We ran TASK on r2SCAN+rVV10 geometries on (001)-oriented polar orthorhombic Hf0.5Zr0.5O2 (space group Pca2_1) between short-circuited (110)-oriented molybdenum electrodes (8 cation planes thick, ordered alloy, bcc Mo strained to fit the film, abrupt single-domain model, polarization counted from cubic fluorite, with W in place of all the outermost cations and 1 O added for each outermost cation at its top interface, polarized away from the top interface) (remark: the same calculation in HSE06 missed its lab check; the film became distorted at an interface) and found that its electron injection barrier at the electrode from which the polarization points away is 2.69 eV, its Schottky barrier for electrons ΦBn (P toward the contact) is 1.79 eV, its φBp at the interface where P points from the electrode into the film is 2.67 eV and its hole Schottky barrier height with polarization pointing toward the interface is 3.57 eV.

When a hexagonal wurtzite GaN(0001) slab between the Ta-terminated (111) surfaces of two TaN electrodes shorted together (8 cation layers thick, rock-salt TaN strained to match the film, single domain) is calculated with PBEsol with a finer k-mesh on r2SCAN+rVV10 geometries (remark: the same calculation in HSE06 missed its lab check; an interface reacted; a band edge is near the Fermi level in r2SCAN+rVV10, so carriers may spill into the film; in GaN, electron barriers came out too high and hole barriers too low), the electron injection barrier at the electrode from which the polarization points away is 0.36 eV, the Schottky barrier for electrons ΦBn (P toward the contact) is -0.09 eV, the φBp at the interface where P points from the electrode into the film is 1.57 eV and the hole Schottky barrier height with polarization pointing toward the interface is 2.02 eV.

We ran PBEsol on r2SCAN+rVV10 geometries on a shorted capacitor of tetragonal (P4mm) BaTiO3 (001) between Pt(001) electrodes (16 cation planes thick, ending in TiO2 below and BaO above, fcc Pt strained to fit the film, abrupt single-domain model, polarized toward the top interface) (remark: the same calculation in HSE06 missed its lab check) and found that its electron injection barrier at the electrode from which the polarization points away is 0.33 eV, its Schottky barrier for electrons ΦBn (P toward the contact) is 0.86 eV, its φBp at the interface where P points from the electrode into the film is 1.51 eV and its hole Schottky barrier height with polarization pointing toward the interface is 0.97 eV.

We ran r2SCAN+rVV10 on a hexagonal wurtzite Al0.67Sc0.33N(0001) slab between the Nb-terminated (111) surfaces of two NbN electrodes shorted together (idealized single-domain stack with sharp interfaces, film of 8 cation planes with minority cations ordered in zigzag chains, its in-plane lattice imposed on NbN (NaCl prototype)) (remark: the same calculation in HSE06 missed its lab check; the electrode is strained by up to 5.0%) and found that its electron injection barrier at the electrode from which the polarization points away is 0.97 eV, its Schottky barrier for electrons ΦBn (P toward the contact) is 0.36 eV, its φBp at the interface where P points from the electrode into the film is 2.14 eV and its hole Schottky barrier height with polarization pointing toward the interface is 2.76 eV.

We ran PBEsol with a finer k-mesh on r2SCAN+rVV10 geometries on a short-circuited Al(111)/wurtzite ZnO(0001)/Al(111) capacitor (8 cation planes thick, fcc Al strained to fit the film, single domain) (remark: the same calculation in HSE06 missed its lab check; an electrode reconstructed; an interface reacted; sensitive to the k-mesh; carriers spilled into the film in r2SCAN+rVV10, so barriers and fields reflect a pinned band edge, not the interface) and found that its electron injection barrier at the electrode from which the polarization points away is -0.75 eV, its Schottky barrier for electrons ΦBn (P toward the contact) is -0.67 eV, its φBp at the interface where P points from the electrode into the film is 1.45 eV and its hole Schottky barrier height with polarization pointing toward the interface is 1.37 eV.

We ran HSE06 band edges on the r2SCAN+rVV10 line-up on a hexagonal wurtzite Zn0.67Mg0.33O(0001) slab between the N-terminated (111) surfaces of two TiN electrodes shorted together (idealized single-domain stack with sharp interfaces, film of 8 cation planes with minority cations ordered in zigzag chains, its in-plane lattice imposed on TiN (NaCl prototype)) (remark: this method missed its lab check; the electrode is strained by up to 6.1%; an electrode reconstructed; a band edge is near the Fermi level in r2SCAN+rVV10, so carriers may spill into the film) and found that its electron injection barrier at the electrode from which the polarization points away is 0.64 eV, its Schottky barrier for electrons ΦBn (P toward the contact) is 1.48 eV, its φBp at the interface where P points from the electrode into the film is 2.80 eV and its hole Schottky barrier height with polarization pointing toward the interface is 1.96 eV.

We ran TASK on r2SCAN+rVV10 geometries on a shorted BaTiO3 FeCAP (P4mm phase, (001) orientation) with SrO-terminated SrRuO3(001) on both sides (17 cation planes with TiO2 outermost, ε_biaxial = -0.6%, SrRuO3 (Pm-3m perovskite) strained to the film's in-plane cell, sharp-interface monodomain model) (remark: the same calculation in HSE06 missed its lab check; sensitive to spin) and found that its electron injection barrier at the electrode from which the polarization points away is 1.41 eV, its Schottky barrier for electrons ΦBn (P toward the contact) is 0.42 eV, its φBp at the interface where P points from the electrode into the film is 1.21 eV and its hole Schottky barrier height with polarization pointing toward the interface is 2.20 eV.

We ran r2SCAN+rVV10 on (001)-oriented polar orthorhombic Hf0.5Zr0.5O2 (space group Pca2_1) between short-circuited (110)-oriented tungsten electrodes (8 cation planes thick, ordered alloy, bcc W strained to fit the film, abrupt single-domain model, polarization counted from cubic fluorite, with Ti in place of all the outermost cations at its top interface, polarized toward the top interface) (remark: the same calculation in HSE06 missed its lab check) and found that its electron injection barrier at the electrode from which the polarization points away is 1.68 eV, its Schottky barrier for electrons ΦBn (P toward the contact) is 1.98 eV, its φBp at the interface where P points from the electrode into the film is 2.94 eV and its hole Schottky barrier height with polarization pointing toward the interface is 2.65 eV.

When a shorted capacitor of polar (Pca21) HfO2 (001) between Au(111) electrodes (8 cation planes thick, fcc Au strained to fit the film, abrupt single-domain model, polarization counted from cubic fluorite) is calculated with RPBE on r2SCAN+rVV10 geometries (remark: the same calculation in HSE06 missed its lab check; an electrode reconstructed), the electron injection barrier at the electrode from which the polarization points away is 2.94 eV, the Schottky barrier for electrons ΦBn (P toward the contact) is 2.95 eV, the φBp at the interface where P points from the electrode into the film is 1.67 eV and the hole Schottky barrier height with polarization pointing toward the interface is 1.67 eV.

We ran r2SCAN+rVV10 on a polar tetragonal (P4mm) KNbO3(001) slab between the (001) faces of two short-circuited silver electrodes (17 cation planes thick, ending in NbO2, fcc Ag strained to fit the film, abrupt single-domain model, polarity named as it started) (remark: the same calculation in HSE06 missed its lab check; the film lost most of its polarization as it relaxed; sensitive to the k-mesh; carriers spilled into the film in r2SCAN+rVV10, so barriers and fields reflect a pinned band edge, not the interface; rough, as the potential in the film isn't linear) and found that its electron injection barrier at the electrode from which the polarization points away is -0.47 eV, its Schottky barrier for electrons ΦBn (P toward the contact) is -0.42 eV, its φBp at the interface where P points from the electrode into the film is 2.42 eV and its hole Schottky barrier height with polarization pointing toward the interface is 2.37 eV.

We ran LDA on r2SCAN+rVV10 geometries on (111)-oriented polar orthorhombic Hf0.5Zr0.5O2 (space group Pca2_1) between short-circuited (0001)-oriented ruthenium electrodes (6 cation planes thick, ordered alloy, hcp Ru strained to fit the film, abrupt single-domain model, polarization counted from cubic fluorite, with 1/2 O removed for each outermost cation at its top interface, polarized toward the top interface) (remark: the same calculation in HSE06 missed its lab check) and found that its electron injection barrier at the electrode from which the polarization points away is 1.44 eV, its Schottky barrier for electrons ΦBn (P toward the contact) is 1.29 eV, its φBp at the interface where P points from the electrode into the film is 2.53 eV and its hole Schottky barrier height with polarization pointing toward the interface is 2.68 eV.

When a wurtzite AlN(0001) slab between two CoAl(110) contacts held at equal potential (single-domain film of 8 cation layers, abrupt interfaces, CsCl-type CoAl coherently strained to the film) is calculated with HSE06 band edges on the r2SCAN+rVV10 line-up (remark: this method missed its lab check), the electron injection barrier at the electrode from which the polarization points away is 2.61 eV, the Schottky barrier for electrons ΦBn (P toward the contact) is 3.16 eV, the φBp at the interface where P points from the electrode into the film is 3.07 eV and the hole Schottky barrier height with polarization pointing toward the interface is 2.52 eV.

When a polar tetragonal (P4mm) BaTiO3(001) slab between the (001) faces of two short-circuited vanadium electrodes (16 cation planes thick, ending in TiO2 below and BaO above, bcc V strained to fit the film, abrupt single-domain model, polarized away from the top interface) is calculated with r2SCAN+rVV10 (remark: the same calculation in HSE06 missed its lab check; the electrode is strained by up to 5.9%; carriers spilled into the film in r2SCAN+rVV10, so barriers and fields reflect a pinned band edge, not the interface), the electron injection barrier at the electrode from which the polarization points away is -0.39 eV, the Schottky barrier for electrons ΦBn (P toward the contact) is -0.04 eV, the φBp at the interface where P points from the electrode into the film is 2.61 eV and the hole Schottky barrier height with polarization pointing toward the interface is 2.26 eV.

We ran LDA on r2SCAN+rVV10 geometries on a shorted capacitor of polar (Pca21) HfO2 (001) between Pd(111) electrodes (8 cation planes thick, fcc Pd strained to fit the film, abrupt single-domain model, polarization counted from cubic fluorite) (remark: the same calculation in HSE06 missed its lab check; the electrode is strained by up to 5.3%; an electrode reconstructed) and found that its electron injection barrier at the electrode from which the polarization points away is 2.43 eV, its Schottky barrier for electrons ΦBn (P toward the contact) is 2.80 eV, its φBp at the interface where P points from the electrode into the film is 1.90 eV and its hole Schottky barrier height with polarization pointing toward the interface is 1.54 eV.

When a shorted PbTiO3 FeCAP (P4mm phase, (001) orientation) with SrO-terminated SrRuO3(001) on both sides (17 cation planes thick, ending in TiO2, cubic perovskite SrRuO3 strained to fit the film, abrupt single-domain model, with Al in place of all the outermost cations at its top interface, polarized toward the top interface) is calculated with RPBE on r2SCAN+rVV10 geometries (remark: the same calculation in HSE06 missed its lab check; carriers spilled into the film in r2SCAN+rVV10, so barriers and fields reflect a pinned band edge, not the interface), the electron injection barrier at the electrode from which the polarization points away is 1.76 eV, the Schottky barrier for electrons ΦBn (P toward the contact) is 0.80 eV, the φBp at the interface where P points from the electrode into the film is -0.01 eV and the hole Schottky barrier height with polarization pointing toward the interface is 0.94 eV.

When a short-circuited Ta(110)/wurtzite GaN(0001)/Ta(110) capacitor (8 cation planes thick, bcc Ta strained to fit the film, single domain) is calculated with PBEsol with a finer k-mesh on r2SCAN+rVV10 geometries (remark: the same calculation in HSE06 missed its lab check; an interface reacted; carriers spilled into the film in r2SCAN+rVV10, so barriers and fields reflect a pinned band edge, not the interface; in GaN, electron barriers came out too high and hole barriers too low), the electron injection barrier at the electrode from which the polarization points away is -0.51 eV, the Schottky barrier for electrons ΦBn (P toward the contact) is 0.75 eV, the φBp at the interface where P points from the electrode into the film is 2.38 eV and the hole Schottky barrier height with polarization pointing toward the interface is 1.13 eV.